First-principles data

ωB97M-V/SMD//B3LYP-D4 with no outer waters run on water-solvated [Ta(C6H4O2)(OH)3(H2O)] complex, distorted octahedral, singlet, ligand bound by 2 phenolic O; ligand, in any protonation state: catecholate finished: lowest Wiberg bond order from Ta to the ligand's phenolic O = 0.65, highest Wiberg bond order from Ta to the ligand's phenolic O = 0.70, smallest Ta–O(hydroxide) Wiberg bond index (WBI) = 0.91, largest Wiberg index between tantalum and any coordinated OH⁻ = 0.93, Wiberg bond order between Ta and coordinated water = 0.28